{"formula": "Pd2Te2IBr3", "sg": "Pm", "xc": "DFT-PBEsol", "remark": "doubtful: it includes the strain energy of another functional's geometry", "energy of mixing from PdTeI2 and PdTeBr2 in the P21/m structure [meV/atom]": 7.236}